{"formula": "β-Si₃N₄(0001) slab capped with 6.0 NH₂/nm² and 6.0 NH/nm²", "case": "etch step (*N)2SiF2 + HF(g) + MeOH(g) → (*N)SiF3 + *NH + CH3OH(g) (HF breaking the Si-N back bond, with MeOH as the proton's relay; once the site has reacted with 1 HF; the site also has a dative bond to *NH2), 1.50 nm² surface cell", "xc": "RPBE//r2SCAN+rVV10", "remark": "r2SCAN+rVV10 missed its lab check on barriers; a lower path may exist", "transition-state energy (relative to the separated reactants) [eV]": 1.06, "reverse barrier (from the adsorbed products) [eV]": 0.77}
{"formula": "amorphous Al2O3 with 7.2 OH per nm²", "case": "reaction O-H* + MoO2Cl2 → O-MoO2Cl* + HCl at a full inhibitor layer of (dimethylamino)trimethylsilane (bound by SiMe3(NMe2) + H* → SiC3H9* + C2H7N; 2.7 per nm²), 1.11 nm² cell", "xc": "rev-vdW-DF2//r2SCAN+rVV10", "remark": "not checked against measurements; one patch of a glass that a learned potential made; the slab has a lower form", "transition-state energy (relative to the separated reactants) [eV]": 0.38, "activation barrier (from the adsorbed state) [eV]": 0.89, "reaction energy (from the separated reactants to the adsorbed products) [eV]": 0.30, "reaction energy (from the separated reactants to the separated products) [eV]": 0.19}